compound; system; theory; remark; infrared intensity (per cell, field normal to the surface) [km/mol]
a-SiO2 with 4.1 surface OH sites per nm²; band of the antisymmetric C-H stretch of CH3 bonded to Si (4 modes per cell) at the reacting site after the step O-H* + SiMe3(OMe) → O-SiMe2(OMe)* + CH4, simulation cell of 1.5 nm²; DFT-PBEsol; "not checked against measurements; one small patch, and a learned potential made the glass; the product may have lower forms"; 3.1